Task: estimate the DFT-r2SCAN result for Sc3GaO (Pm-3m).
Answer: absorption cross section per unit volume of a small sphere in water from 400 to 700 nm 16 μm²/μm³ and absorption cross section per unit volume of a small sphere in water from 700 to 1350 nm 3.8 μm²/μm³